| Crystal | Space group | Method | Result |
|---|---|---|---|
| In2SnSe4 | P-42m, tetragonal | r²SCAN+rVV10 | average volume of indium atoms by Bader partitioning 21.5 Å3; average volume of tin atoms by Bader partitioning 31.0 Å3; average volume of selenium atoms by Bader partitioning 38.2 Å3 |
| K2AgSnCl8 | P-1, triclinic | r²SCAN+rVV10 | average volume of potassium atoms by Bader partitioning 20.9 Å3; average volume of silver atoms by Bader partitioning 18.2 Å3; average volume of tin atoms by Bader partitioning 12.5 Å3; average volume of chlorine atoms by Bader partitioning 31.7 Å3 |
| Ba2MgZn3Ge4 | P-4m2 | r²SCAN | average volume of barium atoms by Bader partitioning 26.0 Å3; average volume of magnesium atoms by Bader partitioning 7.0 Å3; average volume of zinc atoms by Bader partitioning 17.6 Å3; average volume of germanium atoms by Bader partitioning 27.8 Å3 |
| CsReCl6 | R-3, rhombohedral | r²SCAN+rVV10 | average volume of cesium atoms by Bader partitioning 35.3 Å3; average volume of rhenium atoms by Bader partitioning 12.4 Å3; average volume of chlorine atoms by Bader partitioning 28.0 Å3 |
| V10Ga6N | P-31m, trigonal | r²SCAN | average volume of vanadium atoms by Bader partitioning 11.2 Å3; average volume of gallium atoms by Bader partitioning 17.0 Å3; average volume of nitrogen atoms by Bader partitioning 10.1 Å3 |
| La2CoMnO6 | R-3 | r²SCAN+U | average volume of lanthanum atoms by Bader partitioning 17.3 Å3; average volume of cobalt atoms by Bader partitioning 8.2 Å3; average volume of manganese atoms by Bader partitioning 6.5 Å3; average volume of oxygen atoms by Bader partitioning 11.4 Å3 |
| ScMgRh | Pnma, orthorhombic | r²SCAN | average volume of scandium atoms by Bader partitioning 12.1 Å3; average volume of magnesium atoms by Bader partitioning 6.5 Å3; average volume of rhodium atoms by Bader partitioning 36.2 Å3 |
| Hf4Mn2In5 | P2/m | r²SCAN | average volume of hafnium atoms by Bader partitioning 16.8 Å3; average volume of manganese atoms by Bader partitioning 17.2 Å3; average volume of indium atoms by Bader partitioning 25.0 Å3 |
| Mg2Ag3Au2 | C2/m, monoclinic | r²SCAN | average volume of magnesium atoms by Bader partitioning 5.9 Å3; average volume of silver atoms by Bader partitioning 19.6 Å3; average volume of gold atoms by Bader partitioning 25.8 Å3 |
| RbMgAsCl6 | P312 | r²SCAN+rVV10 | average volume of rubidium atoms by Bader partitioning 28.6 Å3; average volume of magnesium atoms by Bader partitioning 5.5 Å3; average volume of arsenic atoms by Bader partitioning 14.0 Å3; average volume of chlorine atoms by Bader partitioning 32.3 Å3 |
| ZrTi6Pb4 | R-3m | r²SCAN | average volume of zirconium atoms by Bader partitioning 18.3 Å3; average volume of titanium atoms by Bader partitioning 14.0 Å3; average volume of lead atoms by Bader partitioning 30.4 Å3 |
| CaNiF4 | C2/c, monoclinic | r²SCAN+U | average volume of calcium atoms by Bader partitioning 12.2 Å3; average volume of nickel atoms by Bader partitioning 8.9 Å3; average volume of fluorine atoms by Bader partitioning 15.2 Å3 |
| KPtGe2 | Cmcm, orthorhombic | r²SCAN | average volume of potassium atoms by Bader partitioning 21.0 Å3; average volume of platinum atoms by Bader partitioning 25.1 Å3; average volume of germanium atoms by Bader partitioning 23.6 Å3 |
| RuRh4Pt4 | I4/mmm, tetragonal | r²SCAN | average volume of ruthenium atoms by Bader partitioning 12.9 Å3; average volume of rhodium atoms by Bader partitioning 13.5 Å3; average volume of platinum atoms by Bader partitioning 15.7 Å3 |
| LiHgI3 | Cmc21, orthorhombic | r²SCAN+rVV10 | average volume of lithium atoms by Bader partitioning 4.2 Å3; average volume of mercury atoms by Bader partitioning 27.1 Å3; average volume of iodine atoms by Bader partitioning 47.3 Å3 |
| KZnMnBr5 | C2/c | r²SCAN+U+rVV10 | average volume of potassium atoms by Bader partitioning 22.2 Å3; average volume of zinc atoms by Bader partitioning 13.8 Å3; average volume of manganese atoms by Bader partitioning 12.5 Å3; average volume of bromine atoms by Bader partitioning 38.0 Å3 |
| Cr2Co21B6 | Fm-3m | r²SCAN | average volume of chromium atoms by Bader partitioning 10.3 Å3; average volume of cobalt atoms by Bader partitioning 10.3 Å3; average volume of boron atoms by Bader partitioning 7.4 Å3 |
| Ti3O | Cmmm, orthorhombic | r²SCAN | average volume of titanium atoms by Bader partitioning 14.5 Å3; average volume of oxygen atoms by Bader partitioning 9.8 Å3 |
| HfNiCuAl | F-43m, cubic | r²SCAN | average volume of hafnium atoms by Bader partitioning 13.2 Å3; average volume of nickel atoms by Bader partitioning 17.6 Å3; average volume of copper atoms by Bader partitioning 16.1 Å3; average volume of aluminum atoms by Bader partitioning 9.7 Å3 |
| PbGd2Si2S8 | Cc | r²SCAN | average volume of lead atoms by Bader partitioning 25.3 Å3; average volume of gadolinium atoms by Bader partitioning 17.2 Å3; average volume of silicon atoms by Bader partitioning 5.3 Å3; average volume of sulfur atoms by Bader partitioning 29.0 Å3 |
| BaAgP | P63/mmc | r²SCAN+rVV10 | average volume of barium atoms by Bader partitioning 26.1 Å3; average volume of silver atoms by Bader partitioning 22.8 Å3; average volume of phosphorus atoms by Bader partitioning 28.2 Å3 |
| Pd2SnAs | P21/c, monoclinic | r²SCAN | average volume of palladium atoms by Bader partitioning 17.9 Å3; average volume of tin atoms by Bader partitioning 19.7 Å3; average volume of arsenic atoms by Bader partitioning 18.1 Å3 |
| TbMg3 | Fm-3m | r²SCAN | average volume of terbium atoms by Bader partitioning 27.8 Å3; average volume of magnesium atoms by Bader partitioning 23.2 Å3 |
| AsSe2 | C2, monoclinic | r²SCAN+rVV10 | average volume of arsenic atoms by Bader partitioning 21.8 Å3; average volume of selenium atoms by Bader partitioning 28.8 Å3 |